Calculated properties

Compound, Space group, Case, Functional, Surface energy [J/m²]
rock-salt InN(001) surface, Fm-3m, 11.6 Å thick film, GGA-PBEsol, 0.93